Simulation summary

Formula	Space group	Case	Theory	Remark	Result
PdAu2F6	P-1	-	r2SCAN+rVV10 and r2SCAN	-	band center of the strongest IR absorption 495 cm-1; integrated intensity of the strongest infrared absorption band 951 km/mol; IR intensity summed over all modes 2312 km/mol; highest polar LO phonon frequency 616 cm-1
N-melilite (Y2Si3O3N4)	-	free holes	r2SCAN+SOC	-	maximum S²σ/τ at 300 K 5.8 ×10¹⁰ W/(m K² s); maximum S²σ/τ at 600 K 14 ×10¹⁰ W/(m K² s); maximum S²σ/τ at 900 K 20 ×10¹⁰ W/(m K² s)
Al2BiAs	I-42d	mobile electrons	HSE06+SOC	-	maximum PF/τ at 300 K with a Seebeck coefficient of at least 100 μV/K in magnitude 8.5 ×10¹⁰ W/(m K² s); maximum PF/τ at 600 K with a Seebeck coefficient of at least 100 μV/K in magnitude 33 ×10¹⁰ W/(m K² s)
rock-salt SnSe	Fm-3m	electrons	r2SCAN+SOC	The undoped crystal's own electrons and holes change the coefficient by 10 μV/K or more up to 10¹⁸ per cm³ at 300 K, up to 10¹⁹ at 600 K and up to 10²⁰ at 900 K, and the second set's often at heavier doping and lower temperature too. Those values hang on the gap, and on giving electrons and holes the same relaxation time. r2SCAN usually makes a gap too narrow. HSE06 gives these bands a gap of 0.20 eV	Seebeck coefficient at 900 K and a carrier concentration of 1e+18 cm⁻³ -11 uV/K; Seebeck coefficient at 900 K and a carrier concentration of 1e+19 cm⁻³ -36 uV/K; Seebeck coefficient at 900 K and a carrier concentration of 1e+20 cm⁻³ -155 uV/K; Seebeck coefficient at 900 K and a carrier concentration of 1e+21 cm⁻³ -89 uV/K
KCdAs	P4/nmm	-	r2SCAN+rVV10	-	average vibrational frequency of the potassium atoms 116 cm-1; average vibrational frequency of the cadmium atoms 93 cm-1; average vibrational frequency of the arsenic atoms 130 cm-1
Ca2MgO3	P-3m1	electrons	r2SCAN+SOC	-	Seebeck coefficient at 300 K and a carrier concentration of 1e+18 cm⁻³ -557 uV/K; Seebeck coefficient at 300 K and a carrier concentration of 1e+19 cm⁻³ -360 uV/K; Seebeck coefficient at 300 K and a carrier concentration of 1e+20 cm⁻³ -174 uV/K; Seebeck coefficient at 300 K and a carrier concentration of 1e+21 cm⁻³ -51 uV/K
SrFe4Sb12	Im-3	-	r²SCAN	-	average linear CTE at 100 K 9.6 10⁻⁶/K; average linear CTE at 200 K 12.7 10⁻⁶/K; average linear CTE at 300 K 13.5 10⁻⁶/K; average linear CTE at 400 K 13.8 10⁻⁶/K; average linear CTE at 500 K 13.9 10⁻⁶/K; average linear CTE at 700 K 14.1 10⁻⁶/K
SiAsS3	C2/m	holes	HSE06+SOC	-	maximum S²σ/τ at 300 K 13 ×10¹⁰ W/(m K² s); maximum S²σ/τ at 600 K 27 ×10¹⁰ W/(m K² s); maximum S²σ/τ at 900 K 38 ×10¹⁰ W/(m K² s)